First-principles data

When Ge3Si3N8 (Pm) (+2% uniaxial strain along [001]) is calculated with PBE, the maximum first-shell N–neighbour separation r_max is 1.880 Å and the mean lateral strain ε_lat is -0.567 %.

We ran EAM (force field) on CoAl5 (R-3c) and found that its lowest zone-center optical phonon frequency (negative if imaginary) is -85.59 1/cm.

We ran PBEsol on FeMnNi (Fmm2) (+2% uniaxial strain along [100]) and found that its net magnetic moment μ is 0.0 μB/atom.

When MoReTe4 (P-6m2) (at 2 GPa) is calculated with rVV10, the (V − V0)/V0 is -4.655 %.